Computed values

Task: estimate the GGA-PBEsol result for Mo diffusion along the Σ7 (21-30)[0001] symmetric tilt grain boundary in hcp Ru (remark: the same calculation in r2SCAN missed its lab check).
Answer: E_m(Mo_Ru–V_Ru) along [0001] 1.65 eV and E_m(Mo_Ru–V_Ru) along [4-510] 2.69 eV